First-principles data

According to RPBE//r2SCAN+rVV10, the reaction Sn(OCH3)4* → Sn vacancy + Sn(OCH3)4(g) at a top Sn atom (originally bonded to 6 F) on SnF<sub>4</sub> (001) (1.65 nm² cell) (remark: not checked against measurements; a state may be metastable) has a desorption energy of the etching product of 0.88 eV.
At the HSE06-D3(BJ)//r2SCAN+rVV10 level, the reaction Cu(CH3COO)* → Cu vacancy + Cu(CH3COO)(g) at a top Cu atom (originally bonded to 3 Cl) on CuCl (110) (1.60 nm² cell) (remark: not checked against measurements; the whole slab distorted, so it may not be the real surface) shows a desorption energy of the etching product of 2.94 eV.
According to r2SCAN+rVV10, the reaction Zr(acac)4* → Zr vacancy + Zr(acac)4(g) at a top Zr atom (originally bonded to 6 F; already out on the surface, 6.4 Å from its lattice site) on fluorine-terminated m-ZrO<sub>2</sub>(-111) with a F surface density of 18.0 nm⁻² (in a rebuilt form of the surface, 1.33 nm² cell) (remark: not checked against measurements; a state may be metastable; crowded by its periodic images; the surface has many rebuilt forms, and lower ones may exist; the surface is metastable, as it has a lower form) has a desorption energy of the etching product of 3.61 eV.
At the rev-vdW-DF2//r2SCAN+rVV10 level, the reaction Zr(acnac)2* + 2 F* → ZrF2(acnac)2(g) (acnac = 4-iminopent-2-en-2-olate) at the added Zr atom (originally bonded to 6 F) on β-ZrF<sub>4</sub>(100) carrying one extra ZrF<sub>4</sub> formula unit (1.54 nm² cell) (remark: not checked against measurements) shows a desorption energy of the etching product of 2.59 eV.
According to r2SCAN+rVV10, the reaction Al(SCH3)2* + F* → Al vacancy + AlF(SCH3)2(g) at a top Al atom (originally bonded to 6 F) on 6-fold site of α-AlF<sub>3</sub>(01-12) (1.92 nm² cell) (remark: not checked against measurements) has a desorption energy of the etching product of 5.74 eV.
According to ωB97M-V//r2SCAN+rVV10, the reaction CaCl2(py)2* + 2 H* (on O) → Ca vacancy holding 2 H + CaCl2(py)2(g) (py = pyridine) at a top Ca atom (originally bonded to 5 O) on clean CaO(100) slab (1.37 nm² cell) (remark: not checked against measurements; a state may be metastable; crowded by its periodic images) has a desorption energy of the etching product of 3.24 eV.
At the r2SCAN+rVV10 level, the reaction YCl3(TMEDA)* + 3 H* (on O) → Y vacancy holding 3 H + YCl3(TMEDA)(g) (TMEDA = tetramethylethylenediamine) at a top Y atom (originally bonded to 5 O) on clean Y<sub>2</sub>O<sub>3</sub>(111) surface of the bixbyite phase (1.94 nm² cell) (remark: not checked against measurements; a state may be metastable) shows a desorption energy of the etching product of 6.10 eV.
According to r2SCAN+rVV10, the reaction Hf(CH3COO)* + 3 Cl* → Hf vacancy + HfCl3(CH3COO)(g) at a top Hf atom (originally bonded to 4 O and 3 Cl) on chlorinated monoclinic HfO<sub>2</sub>(-111) surface at a Cl coverage of 9.2 nm⁻² (1.31 nm² cell) (remark: not checked against measurements; includes the strain of a crowded layer; may include a rearrangement of the surface) has a desorption energy of the etching product of 2.43 eV.
At the RPBE//r2SCAN+rVV10 level, the reaction Cr(HCOO)3* + 3 H* (on O) → Cr vacancy holding 3 H + Cr(HCOO)3(g) at a top Cr atom (originally bonded to 5 O) on clean Cr<sub>2</sub>O<sub>3</sub>(01-12) slab (1.32 nm² cell) (remark: not checked against measurements; a state may be metastable; the last uptake includes an O atom's return to its site) shows a desorption energy of the etching product of 2.56 eV.
According to r2SCAN+rVV10, the reaction Mn(OH)2* → Mn vacancy + Mn(OH)2(g) at a top Mn atom (originally bonded to 5 Cl) on MnCl<sub>2</sub> (10-14) (1.58 nm² cell) (remark: not checked against measurements) has a desorption energy of the etching product of 3.77 eV.
According to RPBE//r2SCAN+rVV10, the reaction ZrI2* + 2 F* → ZrF2I2(g) at the added Zr atom (originally bonded to 6 F) on β-ZrF<sub>4</sub>(100) carrying one extra ZrF<sub>4</sub> formula unit (1.54 nm² cell) (remark: not checked against measurements) has a desorption energy of the etching product of -0.48 eV.
At the r2SCAN+rVV10 level, the reaction GaCl3(en)* + 3 H* (on O) → Ga vacancy holding 3 H + GaCl3(en)(g) (en = ethylenediamine) at a top Ga atom (originally bonded to 3 O) on unmodified β-Ga<sub>2</sub>O<sub>3</sub>(010) surface (1.37 nm² cell) (remark: not checked against measurements; a state may be metastable; the surface is metastable, as it has a lower form) shows a desorption energy of the etching product of 4.14 eV.
At the r2SCAN+rVV10 level, the reaction ScBr3* → Sc vacancy + ScBr3(g) at a top Sc atom (originally bonded to 6 F) on ScF3(100) at its sixfold site (1.62 nm² cell) (remark: not checked against measurements; a state may be metastable; includes a rearrangement of the surface; the vacancy's form may be peculiar to r2SCAN+rVV10) shows a desorption energy of the etching product of 4.27 eV.
According to ωB97M-V//r2SCAN+rVV10, the reaction AlCl3(CH3CN)* + 3 H* (on O) → Al vacancy holding 3 H + AlCl3(CH3CN)(g) at a top Al atom (originally bonded to 3 O) on unmodified α-Al<sub>2</sub>O<sub>3</sub>(0001) surface (1.37 nm² cell) (remark: not checked against measurements; a state may be metastable) has a desorption energy of the etching product of 2.90 eV.
According to HSE06-D3(BJ)//r2SCAN+rVV10, the reaction In(CF3COO)* + 2 F* → In vacancy + InF2(CF3COO)(g) at a top In atom (originally bonded to 6 F) on InF3(01-12) (1.17 nm² cell) (remark: not checked against measurements) has a desorption energy of the etching product of 5.07 eV.
According to rev-vdW-DF2//r2SCAN+rVV10, the reaction CuCl2(NH3)* + 2 H* (on O) → Cu vacancy holding 2 H + CuCl2(NH3)(g) at a top Cu atom (originally bonded to 3 O) on bare CuO(111) (1.39 nm² cell) (remark: not checked against measurements; a state may be metastable; another spin state is close in energy; its electronic state is in doubt; r2SCAN+rVV10 distorts this crystal's cell) has a desorption energy of the etching product of 2.55 eV.
At the RPBE//r2SCAN+rVV10 level, the reaction BaH* + F* → Ba vacancy + BaHF(g) at a top Ba atom (originally bonded to 7 F) on BaF<sub>2</sub> (111) (1.48 nm² cell) (remark: not checked against measurements) shows a desorption energy of the etching product of 4.26 eV.
According to RPBE//r2SCAN+rVV10, the reaction Mg(tfac)2* → Mg vacancy + Mg(tfac)2(g) (tfac = trifluoroacetylacetonate) at a top Mg atom (originally bonded to 5 F) on MgF2(110) (1.58 nm² cell) (remark: not checked against measurements; a state may be metastable) has a desorption energy of the etching product of 0.59 eV.
According to ωB97M-V//r2SCAN+rVV10, the reaction Sn(THF)* + 4 F* → Sn vacancy + SnF4(THF)(g) at a top Sn atom (originally bonded to 5 O and 1 F) on fluorinated rutile SnO<sub>2</sub>(110) (9.3 F/nm²) (1.29 nm² cell) (remark: not checked against measurements; a state may be metastable; sensitive to the slab's thickness) has a desorption energy of the etching product of 4.25 eV.
According to rev-vdW-DF2//r2SCAN+rVV10, the reaction Ni(PF3)3* → Ni(PF3)3(g) at the added Ni atom (originally bonded to 3 Ni) on Ni(111) with an adatom (1.30 nm² cell) (remark: not checked against measurements; a state may be metastable) has a desorption energy of the etching product of 2.29 eV.
At the RPBE//r2SCAN+rVV10 level, the reaction ZnBr* + F* → ZnFBr(g) at the added Zn atom (originally bonded to 5 F) on ZnF2(110) with one added ZnF2 unit (1.65 nm² cell) (remark: not checked against measurements) shows a desorption energy of the etching product of 0.40 eV.
According to RPBE//r2SCAN+rVV10, the reaction Ga(C2H5)3* → Ga vacancy + Ga(C2H5)3(g) at a top Ga atom (originally bonded to 5 F) on 5-coordinated surface site of GaF<sub>3</sub> (01-12) (2.01 nm² cell) (remark: not checked against measurements; a state may be metastable) has a desorption energy of the etching product of 0.93 eV.
According to rev-vdW-DF2//r2SCAN+rVV10, the reaction Fe(TMEDA)* + 2 Cl* → Fe vacancy + FeCl2(TMEDA)(g) (TMEDA = tetramethylethylenediamine) at a top Fe atom (originally bonded to 5 Cl) on FeCl<sub>2</sub> (10-14) (1.50 nm² cell) (remark: not checked against measurements; includes a rearrangement of the surface; its electronic state is in doubt; the vacancy's form may be peculiar to r2SCAN+rVV10) has a desorption energy of the etching product of 0.78 eV.
According to HSE06-D3(BJ)//r2SCAN+rVV10, the reaction La(NMe2)3* → La vacancy + La(NMe2)3(g) at a top La atom (originally bonded to 8 Cl) on LaCl<sub>3</sub> (10-10) (1.96 nm² cell) (remark: not checked against measurements; a state may be metastable) has a desorption energy of the etching product of 4.44 eV.
At the RPBE//r2SCAN+rVV10 level, the reaction La(tfac)3* + 3 H* (on O) → La vacancy holding 3 H + La(tfac)3(g) (tfac = trifluoroacetylacetonate) at a top La atom (originally bonded to 6 O) on bare hexagonal La2O3(0001) (1.20 nm² cell) (remark: not checked against measurements; crowded by its periodic images) shows a desorption energy of the etching product of -1.30 eV.
According to RPBE//r2SCAN+rVV10, the reaction Fe(acac)* + 2 F* → Fe vacancy + FeF2(acac)(g) at a top Fe atom (originally bonded to 5 F) on 5-coordinated surface site of FeF<sub>3</sub> (01-12) (1.33 nm² cell) (remark: not checked against measurements) has a desorption energy of the etching product of 1.71 eV.